{"formula": "hafnium silicate", "sg": "I4_1/amd", "case": "pair made of a Ti-for-Hf substitution and a B-for-Si substitution, charge 0, spin 1/2, about Cs symmetry, nucleus: Si with 4 O at 1.62 to 1.64 Å, 3.14 Å from the atom with the most spin", "xc": "PBEsol on HSE06 geometries", "remark": "a lower, rearranged state exists; the isotropic part lacks core polarization", "²⁹Si isotropic hf coupling (A_xx + A_yy + A_zz)/3 [MHz]": 3.19, "²⁹Si anisotropic hyperfine parameter b (with A∥ = a + 2b) [MHz]": -0.33}
{"formula": "c-silicon", "case": "pair made of a Li interstitial and substitutional Pt, charge 0, spin 1/2, about C1 symmetry, nucleus: Si with 3 Si at 2.35 to 2.38 Å, 1 Pt at 2.36 Å and 1 Li at 2.67 Å, 2.36 Å from the atom with the most spin", "xc": "hybrid DFT (HSE06)", "remark": "the ground state is unsure; the isotropic part lacks core polarization", "²⁹Si isotropic hf coupling (A_xx + A_yy + A_zz)/3 [MHz]": -104, "²⁹Si anisotropic hyperfine parameter b (with A∥ = a + 2b) [MHz]": -19.9}
{"formula": "4H-silicon carbide", "case": "pair made of a vanadium-for-Si substitution and a Mg-for-Si substitution, 4H polytype, charge 0, spin 1/2, on the hexagonal site of Si and the quasi-cubic site of Si, about C1 symmetry, nucleus: Si with 4 C at 1.86 to 1.89 Å, 1.86 Å from the atom with the most spin", "xc": "r²SCAN on HSE06 geometries", "remark": "the isotropic part lacks core polarization", "²⁹Si isotropic hf coupling (A_xx + A_yy + A_zz)/3 [MHz]": 23.2, "²⁹Si anisotropic hyperfine parameter b (with A∥ = a + 2b) [MHz]": 0.16}
{"formula": "monoclinic hafnium oxide", "sg": "P2_1/c", "case": "pair made of a Ti-for-Hf substitution and a Si-for-Hf substitution, charge +1, spin 1/2, about C1 symmetry, nucleus: Si with 5 O at 1.70 to 1.88 Å, part of the defect, 1.77 Å from the atom with the most spin", "xc": "DD-PBE0 on HSE06 geometries", "remark": "a lower, rearranged state exists; the isotropic part lacks core polarization", "²⁹Si isotropic hf coupling (A_xx + A_yy + A_zz)/3 [MHz]": 16.8, "²⁹Si anisotropic hyperfine parameter b (with A∥ = a + 2b) [MHz]": -0.54}